{"formula": "Be₃VO₄", "sg": "Pm3̄m, no. 221", "xc": "PBEsol", "formation energy [eV/atom]": -1.88}